Calculated properties

MACE-MPA-0 (machine-learned potential) gives a neutral Se monovacancy (V(Se)) (next to 4 Pb and 2 Sn) in SnPb2S2Se (Pm) (24-atom cell, from the pure elements) an energy of formation of 1.97 eV.